Computed values

| Compound | Space group | Method | Volume [Å³ per atom] |
|---|---|---|---|
| AuAg2Cu2In7 | P2 | MACE-MPA-0 (machine-learned potential) | 21.2 |
| Pb4SSe3 | Imma | PET-OMAD-S (machine-learned potential) | 27.8 |
| K2CuSbI6 | Fm-3m | PBEsol | 37.8 |
| SrCd2Si2 | P-3m1 | MACE-MPA-0 (machine-learned potential) | 26.4 |